DFT results

| Compound | System | Method | Remark | Result |
|---|---|---|---|---|
| vacuum-separated HfO$_2$ (110) slab containing 8 cation planes and constructed from the non-centrosymmetric orthorhombic structure (space group Pca2_1) | c is the polar axis, 3 O exchanged for 2 N, 1× per 36 Å² on each surface | HSE06 on r²SCAN+rVV10 geometries | not checked against measurements; the k-mesh can miss a band edge | bulk-referenced electron affinity (average of the two surfaces) 0.57 eV |
| free-standing slab model of the anatase (I41/amd) TiO$_2$ (112) surface containing 6 cation layers | no adsorbates | one-shot HSE06 on r²SCAN+rVV10 orbitals and geometries | not checked against measurements; one-shot gaps come out too wide in this compound; the k-mesh can miss a band edge | electron affinity E$_{vac}$ − E$_C$ (avg. of both sides) 4.65 eV; calculated energy gap (counting any surface states) 4.22 eV |
| slab model of the monoclinic Hf$_{0.5}$Zr$_{0.5}$O$_2$ ($\bar{1}$01) surface (P21/c, free-standing, 7 cation layers) | clean surfaces, Hf and Zr occupying alternate lattice planes | r²SCAN+rVV10 | not checked against measurements; the k-mesh can miss a band edge | bulk-referenced electron affinity (average of the two surfaces) 2.44 eV |
| slab model of the monoclinic ZrO$_2$ (011) surface (P21/c, free-standing, 8 cation layers) | surface loading of 1 H$_2$O for every 38 Å² of each face | one-shot HSE06 on r²SCAN+rVV10 orbitals and geometries | not checked against measurements; sensitive to the arrangement of H; the k-mesh can miss a band edge | bulk-referenced electron affinity (average of the two surfaces) 1.58 eV |
| free-standing (100)-cut slab of CaF₂-type CeO$_2$ (Fm-3m) containing 6 cation planes | surface loading of 3 H$_2$O for every 29 Å² of each face | r²SCAN+rVV10 | not checked against measurements; some molecules are loosely bound and turn easily; sensitive to the arrangement of H; the k-mesh can miss a band edge | electron affinity E$_{ea}$ of the termination with the higher vacuum energy, using the bulk conduction band edge 4.82 eV; electron affinity from the bulk CBM at the surface with the lower vacuum level 4.54 eV |
| substrate-free alpha-Ga$_2$O$_3$ film (R$\bar{3}$c corundum) with (01$\bar{1}$2) orientation and 3 layers of cations | hkl relative to a 5.0 Å × 5.0 Å × 13.4 Å cell, unpassivated | HSE06 on r²SCAN+rVV10 geometries | not checked against measurements; the k-mesh can miss a band edge | electron affinity E$_{ea}$ of the termination with the higher vacuum energy, using the bulk conduction band edge 4.69 eV; electron affinity from the bulk CBM at the surface with the lower vacuum level 3.19 eV |